First-principles data

- Zr2TiSi6 (C222): GGA-PBEsol (remark: without LO-TO splitting) highest Γ-point phonon frequency 372 1/cm